Computed values

| Formula | Space group | Functional | Atomic volume [A^3/atom] |
|---|---|---|---|
| ZrBa6S8 | Fm-3m, No. 225 | DFT-r2SCAN | 33.2 |
| Zn6Hf6N | Fd-3m, No. 227 | DFT-r2SCAN | 16.2 |
| Ti2Ni3Zn | P-3m1 | DFT-r2SCAN | 12.7 |
| NbYCa2O6 | P21/c, No. 14 | DFT-r2SCAN | 13.1 |